Calculated properties

* rock-salt ScN (Fm$\bar{3}$m, No. 225): RPBE DOS near E$_{F}$ (about ±0.2 eV) 0.020 states/eV per atom
* face-centered cubic Ir: LDA DOS near E$_{F}$ (about ±0.2 eV) 0.890 states/eV per atom, average Fermi velocity 8.077 10⁵ m/s
* hexagonal LuAuGe (P6$_{3}$mc, No. 186), under an applied pressure of 8 GPa: PBE+SOC (remark: doubtful) DOS near E$_{F}$ (about ±0.2 eV) 0.141 states/eV per atom
* cubic Li$_{2}$PtIn (F$\bar{4}$3m, No. 216): LDA DOS near E$_{F}$ (about ±0.2 eV) 0.344 states/eV per atom, average Fermi velocity 9.004 10⁵ m/s